Computed values

compound & symmetry & case & method & shortest Sc–Se bond length, q = +1 [Å] & displacement of Sc from the lattice site in charge state +1 [Å] & shortest Sc–Se bond length, q = -1 [Å] & displacement of Sc from the lattice site in charge state -1 [Å] \\
\hline
cristobalite-like GeSe2 & I-42d & Sc on Ge's site & DD-RSH-CAM & 2.54 & 1.78 & 2.55 & 0.01 \\